First-principles data

Calculations on Y$_2$Ag$_2$Zn$_3$ in No. 12 with DFT-r2SCAN yield a calculated VBM–CBM gap of 0.0 eV. With r2SCAN+U shifted to the HSE06 gap, we obtain for MnWF$_6$ in No. 148 a calculated energy difference ΔE (absorption onset minus band gap) of 0.15 eV, a direct absorption onset at α = 10 μm⁻¹ of 4.93 eV, a direct absorption coefficient at 589 nm of 0.00 per μm and an ideal PCE at 0.5 μm absorber thickness (direct transitions only) of 1.8 %. Calculations on Nd$_2$MoN$_4$ in No. 70 with DFT-r2SCAN yield an atomic volume of 16 Å^3/atom. With DFT-r2SCAN, we obtain for ScVRh$_4$Ga$_2$ in No. 123 an average on-site plus induced spin moment μ$_s$ per V of 1.79 μ_B. With r2SCAN+rVV10, we obtain for La$_4$SnBi$_2$Se in No. 10 an elastic stiffness constant C$_{44}$ of 45.5 GPa, an elastic stiffness constant C$_{55}$ of 45.7 GPa, an elastic stiffness constant C$_{66}$ of 33.1 GPa, an elastic stiffness constant C$_{15}$ of -20.0 GPa, an elastic stiffness constant C$_{25}$ of 18.4 GPa and an elastic stiffness constant C$_{35}$ of -1.2 GPa. With r2SCAN+U+rVV10, we obtain for CsCaMn$_2$Br$_8$ in No. 147 a 5p-projected electron count per Cs site in the occupied bands of 6.0, an occupied Cs 5p band center relative to the Fermi level of -6.78 eV, a 3d-projected electron count per Mn site in the occupied bands of 5.2, an occupied Mn 3d band center relative to the Fermi level of -3.08 eV, a 4p-projected electron count per Br site in the occupied bands of 5.6 and an occupied Br 4p band center relative to the Fermi level of -1.59 eV. Calculations on Cs3KMn2Br8 in P-3m1 with r2SCAN+U+rVV10 yield a closest Mn–Br contact distance of 2.44 Å, a closest K–Br contact distance of 3.07 Å and a closest Cs–Br contact distance of 3.43 Å. With r2SCAN+rVV10, we obtain for Rb2NaGaAs2 in Ibam a CBM effective mass of 0.16 m_e. With DFT-r2SCAN, we obtain for YMnSi in Pnma an atomic volume of 19 Å^3/atom. With DFT-r2SCAN, we obtain for Sc$_2$Pt$_5$Au in No. 55 an unscreened Drude plasma energy of 3.46 eV, a lowest principal unscreened plasma frequency of 3.12 eV, an energy of the lowest plasmon mode of 11.48 eV, a fraction of incident sunlight absorbed by an opaque specimen of 43 %, a T$_{vis}$ of a 10 nm film of 8 % and a hyperbolic window width of 0.00 eV. Calculations on K2Mg3H8 in C2/m with DFT-r2SCAN yield an effective hole mass parallel to b of 0.97 m_e, a hole effective mass at 8 degrees from the crystallographic a direction of 2.6 m_e and a hole effective mass at 8° from the normal to the ab plane of 10 m_e. Calculations on CaLa$_3$N$_4$ in No. 221 with DFT-r2SCAN yield a formation enthalpy of -1.3 eV/atom. With r2SCAN+rVV10, we obtain for Tl$_2$CuPa$_2$S$_6$ in No. 12 a magnitude of the Pa spin magnetic moment with spin-orbit coupling of 0.35 μ_B and a net spin moment with SOC of 0.82 μB per formula unit. With DFT-r2SCAN, we obtain for Rb$_2$Ga$_2$O(BO$_3$)$_2$ in No. 14 a formation enthalpy of -2.3 eV/atom. Calculations on inverse Heusler Mn$_2$NiGe with DFT-r2SCAN yield a volume-normalised absorption cross-section of a small spherical particle in water over 400–700 nm of 11 μm²/μm³ and a volume-normalised absorption cross-section of a small spherical particle in water over 700–1350 nm of 5.7 μm²/μm³. With DFT-r2SCAN, we obtain for TaNb$_2$O$_7$F in No. 65 a calculated lowest direct energy gap with spin–orbit effects of 2.94 eV.